Formula, Symmetry, Case, Method, Remark, Result
LuInO₃, "Ibca, No. 73", temperature: 300, r2SCAN, -, "lattice contribution to the thermal conductivity at 300 K, maximized over direction (Boltzmann equation, r2SCAN functional) 10.97 W/m-K; mean κ_lat at 300 K with no phonon–isotope scattering (r2SCAN phonon BTE) 10.35 W/m-K; four-phonon contribution to the total scattering rate of heat-carrying phonons at 300 K (BTE, r2SCAN) 3.2 %; phonon mean free path at 50% cumulative lattice thermal conductivity at 300 K (BTE, r2SCAN) 113.1 nm; κph,a (300 K, r2SCAN BTE) 10.97 W/m-K; lattice thermal conductivity along the b axis at 300 K (BTE, r2SCAN) 10.39 W/m-K"
MgCdSeS, "P3m1, No. 156", -, HSE06, -, theoretical direct band gap 2.39 eV; theoretical band gap including spin-orbit coupling 2.25 eV
Mo₂Si, "I4/mcm, No. 140", -, isotropic Eliashberg theory in PBEsol, -, superconducting transition temperature from isotropic Eliashberg theory 4.8 K
Ag₂CdSiS₄, "Pc, No. 7", -, r²SCAN+rVV10, -, V/N 22 Å³/atom
Zr₄N₅, "C2/m, No. 12", -, "r²SCAN, for the best-conducting or the mean polarisation", above a zero of ε1 at 1.49 eV that is too damped to count, lowest plasmon excitation energy (polarization-averaged or polarized along the best-conducting direction) 14.90 eV
Zr₃S, "P4₂/n, No. 86", -, "r²SCAN, for the best-conducting or the mean polarisation", above a zero of ε1 at 1.24 eV that is too damped to count, lowest plasmon excitation energy (polarization-averaged or polarized along the best-conducting direction) 18.96 eV
Hg2BeTe3, Cc, -, "strained cells' levels (r²SCAN, without spin-orbit coupling)", -, deformation potential Ξ of the conduction band 6.0 eV
LaCdAsO, P4/nmm, -, r²SCAN's bands fitted to HSE06's (with spin-orbit coupling), -, "energy gap Eg of the band structure used, at the HSE06+SOC level 1.75 eV"
La₃BiO, "Pm3̄m, No. 221", -, r²SCAN+rVV10, -, shear modulus G 29 GPa; Young's modulus 77 GPa
U₂NiGe₂(001) slab, "C2/m, No. 12", -, r2SCAN, -, workfunction 3.6 eV
HgSn₂As₂, "R3̄m, No. 166", -, r²SCAN+rVV10, -, D_calc 7.70 g/cm^3; energy above the convex hull of competing phases 93 meV per atom; atomisation energy per atom 2.74 eV per atom; electronic DOS g(EF) 0.29 per eV per atom
VP2, C2/m, -, r2SCAN, -, shear modulus G 130 GPa; Young's modulus 308 GPa
HfZrO4, P-1, -, HSE06, -, theoretical direct band gap 5.44 eV
CuMnVO₄, "Cmcm, No. 63", -, r2SCAN, with a line 98% as strong at 785 cm⁻¹, wavenumber of the strongest IR band 674 cm⁻¹
HoPtAs, "P6₃/mmc, No. 194", -, r2SCAN, -, intraband plasma energy at the r2SCAN level 3.11 eV; ρ(300 K) for 8 nm × 8 nm wire from r2SCAN 51.7 μΩ-cm; r2SCAN electron-phonon resistivity at 77 K in the Ziman approximation 9.40 μΩ-cm; Drude relaxation time at 300 K (r2SCAN) 11.3 fs; phonon-limited TCR at 300 K 0.345 % per K; ρ_max/ρ_min over crystal directions in r2SCAN 1.25
Cu₂CdSiTe₃S, "Cm, No. 8", -, r²SCANh, -, V/N 26 Å³/atom